First-principles data

Crystal, Symmetry, Case, Theory, Remark, Result
rutile SnO2, P42/mnm, "Cr on Sn's site, in its lowest form at each charge", DFT-HSE06, the spin is unsure; not checked against measurements, "donor level (0/+1) above E_v 0.43 eV; dε(+1/0)/dP, referenced to the VBM 8 meV/GPa; rate of change with pressure of E_C − E_T for the (+1/0) level 47 meV/GPa"
wurtzite AlN, "P6_3mc, hexagonal", "pair made of a B-on-Al substitution and a Li-on-Al substitution, q = -2", DFT-r2SCAN, "such values missed their lab check, which had only other elements", "initial-state Al 2p BE shift vs. pristine bulk (one atom, 4.1 Å from defect center) -1.19 eV"
OH-terminated α-cristobalite SiO2(101) with 4.9 OH nm⁻² as single silanols, -, "reaction La-O-H* + Sn(NMe2)4 → La-O-Sn(NMe2)3* + HNMe2 (next cycle's ligand exchange; following O-H* + LaCp3 → O-La(C5H5)2* + CpH and then O-La(C5H5)2* + H2O → O-La(C5H5)(OH)* + CpH and then O-La(C5H5)(OH)* + H2O → O-La(OH)2* + CpH; the grafted La is bonded to two O and two OH of the surface), 1.63 nm² surface cell", RPBE//r²SCAN+rVV10, not checked against measurements; the reference surface relaxed to a lower form; the starting fragment isn't quite the equation's, "E(pre-reaction complex) − E(surface) − E(gas-phase reactant) 0.19 eV; overall reaction energy ΔE (isolated reactants → isolated products) -0.40 eV; net energy change for adsorption plus surface reaction, starting from separated reactants and excluding product desorption -0.12 eV; energy required to desorb the gaseous product -0.28 eV"
"gallium zinc oxide (amorphous, 5 Ga per 1 Zn)", -, "O atom (bonded to 3 Ga; 3.08 Å from the defect) at interstitial H (charge -1; as H on metal; nearest metals Ga at 1.5 Å, Ga at 2.4 Å, Ga at 2.6 Å, Ga at 3.0 Å and Ga at 3.1 Å)", HSE06 on r²SCAN geometries, such values missed their lab check; a learned potential made the glass; usually not the lowest form at this charge, ¹⁷O QCC (C_Q) 5.68 MHz
reaction Pt(CH3)3(Cp)* → Pt(cyclo[CCHCHCHCH])(CH3)3* + H* on Si-terminated PtSi(011) (axes b < a < c) precovered with 5.7 Cl per nm², -, 1.58 nm² surface supercell, harmonic transition-state theory on rev-vdW-DF2, "this method missed its lab check on clean surfaces' barriers; the surface itself rearranges; the layer rearranges into a higher form than its reference, and a lower one may exist; may be too fast, as any rise to the separated fragments isn't counted", lg(k_fwd/s⁻¹) at 200 °C -0.8; lg(k_fwd/s⁻¹) at 300 °C 1.4; lg(k_fwd/s⁻¹) at 400 °C 2.9; log10 of the unblocked reaction probability per gas-surface encounter at 300 °C (no blocking by the layer) -13.1
MgZn7Se8, "F-43m, cubic", "Pt-on-Zn substitution, alloy with ordered site occupancy, 4b crystallographic site with 4 adjacent selenium atoms, 2.47 Å away on average", DFT-r2SCAN, the spin is unsure, "unpaired electron count at charge 0 2; unpaired electron count at charge -1 1; unpaired electron count at charge -2 0.0; on-site magnetic moment of Pt in the 0 charge state, integrated over the PAW sphere 0.95 μ_B; on-site magnetic moment of Pt in the -1 charge state, integrated over the PAW sphere 0.57 μ_B"
Ni3Si, "Pm-3m, cubic", W-on-Si substitution, optB86b-vdW on r²SCAN geometries, not checked against measurements, "defect formation energy of dissolved W, chemical potentials fixed by bulk W and bulk Si 1.53 eV"
β-Si3N4(10-10) with NH2 at 4.5 × 10¹⁴ cm⁻² and NH at 4.5 × 10¹⁴ cm⁻², -, "reaction N-H* + WF6 → N-WF5* + HF (first ligand exchange), 1.32 nm² surface cell", transition-state theory on HSE06-D3(BJ)//r²SCAN+rVV10 with a ωB97M-V cluster correction, r2SCAN+rVV10 missed its lab check on barriers; other bonds change too, lg(k/s⁻¹) for passage over the barrier from the adsorbed state at 400 °C 6.5
"indium gallium oxide (amorphous, 2 In per 1 Ga)", -, "In atom (with a share of the trapped electrons; neighbours O at 2.14, 2.20 and 2.38 Å; nearest metal In at 3.33 Å; 2.53 Å from the defect) at interstitial H (charge -1; as a hydroxyl; nearest metals Ga at 2.4 Å, In at 2.5 Å, In at 2.7 Å, In at 2.9 Å and In at 3.0 Å)", LAK ΔSCF on r²SCAN geometries, "not checked against measurements; a learned potential made the glass; the structure isn't a minimum in HSE06; it may ionize in a larger cell; metals trap two of the electrons, and in HSE06 such forms are almost never as stable as charge +1; without the cell's charged background, about 0.2 eV higher per unit of positive charge", XPS chemical shift ΔE_b of the In 3d level relative to its mean in the defect-free film -1.21 eV
Ru(10-10) with 1.1 O per nm² on its terrace, -, "etch step *RuO2 + *O → RuO3(g) (the Ru is an adatom, and takes O from the terrace), 0.92 nm² cell", rev-vdW-DF2//r²SCAN+rVV10, not checked against measurements; its electronic state is in doubt; r2SCAN+rVV10's magnetism here may be an artefact, ΔE to the separated products 7.04 eV; ΔE_rxn (to adsorbed products) 0.58 eV; energy change on desorption of the gaseous product 6.46 eV
"Si0.5Ge0.5(100)-(2×1), with one H on each dimer atom, then modified (H replaced by F: 4.9 per nm²)", -, "recoil ejection of Ge from the surface, kick along the outward normal to the Ge atom, which has 2 Ge-Si and 1 Ge-Ge bonds to the surface and lies 2.62 Å below the highest atom, 1.22 nm² cell at 0 K, one trajectory after a recoil of 7.486 eV", r²SCAN molecular dynamics, -, magnetisation integrated within the Ge's atomic spheres at t = 11.8 fs 0.00 μ_B; magnetisation integrated within the Ge's atomic spheres at t = 23.8 fs 0.00 μ_B; magnetisation integrated within the Ge's atomic spheres at t = 38.8 fs 0.00 μ_B; magnetisation integrated within the Ge's atomic spheres at t = 56.8 fs 0.50 μ_B; magnetisation integrated within the Ge's atomic spheres at t = 79.3 fs 0.62 μ_B; magnetisation integrated within the Ge's atomic spheres at t = 104.8 fs 0.68 μ_B
intermediate in the gas-phase exchange of ligands between PtH3F3 and SiH4 to give PtH4F2 and SiH3F, -, "triplet, whose only reacting bonds are the old Pt-F and the new Si-F", ωB97X-D3(BJ), "a species has a lower, rearranged form", "S − ΣS(free reactants) at 298 K, 1 bar -92.2 J/(mol K)"